compound	symmetry	case	method	lattice parameter c [Å]	ρ [g/cm^3]	⟨dNN⟩ [Å]	distance from silicon to the closest atom in its first coordination shell [Å]	longest Si–X distance (X = first-shell neighbor) [Å]	mean lateral strain ε_lat [%]	measured
beta-N4Si3	P63/m	uniaxially strained by +2% along [11-20]	PBE	2.921	3.100	1.749	1.746	1.760	-0.534	unstrained N4Si3 (β, P63/m): a = 7.595, c = 2.902 Å (X-ray diffraction), density = 3.2 g/cm³ (whisker)